r²SCAN gives Ca on Ti's site in anatase TiO2 [I41/amd] a Bader charge of the Ca atom in charge state 0 of 1.58 e.

LDA predicts that tin-doped tetragonal-phase ZrO₂ (P42/nmc), doping level 6.25% of cation sites (epitaxially strained to the (001) plane of the polar phase at -2% biaxial strain, in its own lowest-energy orientation, single Zr₃₀Sn₂O₆₄ SQS) (remark: the same calculation in r2SCAN+rVV10 missed its lab check) has an energy above the polar Pca2_1 film of 1.2 meV per formula unit.

r²SCAN gives an O atom (bonded to 3 Ga; 2.12 Å from the defect) at an O vacancy (charge +2; the missing O was bonded to 2 Ga and 2 Zn; nearest metals Ga at 2.2 Å, Ga at 2.4 Å, Zn at 2.5 Å, Zn at 2.8 Å and Ga at 3.4 Å) in gallium zinc oxide (amorphous, 5 Ga per 1 Zn) (remark: such values missed their lab check; a learned potential made the glass) a NQCC C_Q for ¹⁷O of 5.92 MHz and an electric-field-gradient (EFG) asymmetry η of 0.51.

r²SCAN on HSE06 geometries predicts that a Zn substitutional on Ga neighboring a Zn substitutional on Ga in wurtzite GaN [P6₃mc] (charge -1, spin 1/2, about Cs symmetry, nucleus: Zn with 4 N at 1.99 to 2.06 Å, part of the defect, 2.06 Å from the atom with the most spin, mean of 2 alike) (remark: the isotropic part lacks core polarization) has an a_iso(⁶⁷Zn) of -32.5 MHz and an axial component (A∥ − A_iso)/2 of the ⁶⁷Zn hyperfine tensor of 5.55 MHz.

optB88-vdW//rev-vdW-DF2 predicts that Si₂H₆* decomposition to 2 SiH₃* on the acetylacetonate-covered Ru(0001) surface (1.9 ligands/nm²) (1.59 nm² cell, acac: acetylacetonate) (remark: the same calculation in rev-vdW-DF2 missed its lab check on clean surfaces' barriers; the barrier may be too high, as the path starts above the reactants' lowest state; an earlier saddle may be higher) has a TS energy vs. gas-phase reactant of -3.40 eV.

r²SCAN+rVV10 gives the ligand transfer F* + Al(CH3)3 → CH3* + AlF(CH3)2, which hands CH3 to a top Hf atom (originally bonded to 5 F and 3 O; already with 2 CH3 in place of as many F) on fluorinated (1̄11) facet of m-HfO₂ carrying 18.3 F per square nanometre (surface unit cell of 1.31 nm²) (remark: the saddle covers only part of the step; the starting surface has a lower form; the surface is metastable, as it has a lower form) a C-Hf separation at the saddle point (bond formed in the reaction) of 2.73 Å, an Al-F separation at the saddle point (bond formed in the reaction) of 1.91 Å, a r(Al-C) at the TS, bond broken of 2.06 Å, a F-Hf distance at the transition state, a bond that the reaction breaks, shorter of two of 2.04 Å, a r‡(F-Hf), longer of two cleaved bonds of 3.33 Å and a lower bound for the TS imaginary mode (magnitude) of 56 cm^-1.

DD-PBE0 on r²SCAN geometries predicts that an extra Mo atom in amorphous Al3O3N (charge 0, mean over cells' lowest sites) (remark: not checked against measurements; a learned potential made the glass) has a solution energy relative to a free Mo atom of -0.99 eV.

HSE06 predicts that a V_O + NH complex near the a-HfO₂/a-In₂O₃ interface (a-HfO₂ side of interface 1, d = 2.0 Å) (remark: one site in one model; the passivant doesn't stay bonded at the defect; the defect moves or rebonds away from this site) has a net magnetic moment (spin only) in charge state +6 of 0.00 Bohr magnetons.